Calculated properties

r²SCAN gives a Zn atom (bonded to 4 O; 3.47 Å from the defect) at an O vacancy (charge 0; the missing O was bonded to 1 Ga and 2 Zn; nearest metals Zn at 1.4 Å, Zn at 1.6 Å, Ga at 1.6 Å, Zn at 3.5 Å and Ga at 3.6 Å) in low-density amorphous structure of InGaZnO4 at 5.24 grams per cubic centimetre (remark: such values missed their lab check; a learned potential made the glass) a nuclear quadrupole coupling constant C_Q of ⁶⁷Zn of -18.2 MHz and an electric-field-gradient (EFG) asymmetry η of 0.62.